Computed values

formula; space group; functional; total magnetic moment per atom [μ_B/atom]
BaSrTa2O6; P4/mmm, no. 123; DFT-r2SCAN; 0.00
NiBe2B2; Pnnm, no. 58; DFT-PBE; 0.00
PbSb2O6-type CaSb2O6; P-31m; r2SCAN+rVV10; 0.00
vanadium oxydibromide (VOBr2); Imm2, no. 44; r2SCAN+D4; 0.00